Calculated properties

Compound & Space group & Method & ω_p [eV] & Fermi-surface rms average of v_F [×10⁵ m/s] & Resistivity–mean free path product (ρλ) [×10⁻¹⁶ Ω m²] & ω_p,min [eV] & Maximum plasma energy ħω_p [eV] & Figure of merit ρλ along the optimal transport axis [×10⁻¹⁶ Ω m²] \\
\hline
Y3RuSi2 & Pnma & r²SCAN & 1.98 & 2.63 & 35.8 & 1.05 & 3.09 & 15.7 \\